First-principles data

Task: estimate the DFT (r2SCAN) result for monoclinic Sn3SiGe4 (space group Cm) (-3% uniaxial strain along [001]).
Answer: D(E) averaged from about 0.2 eV below to about 0.2 eV above E_F 0.070 states/eV per atom, strain energy 6.578 meV/atom and uniaxial stress (+ tensile, − compressive) -2.517 GPa